According to SevenNet-l3i5 (machine-learned potential), Si₅C₇ (Cm) has a lowest optical phonon at the zone centre (negative if imaginary) of -129.7 cm⁻¹.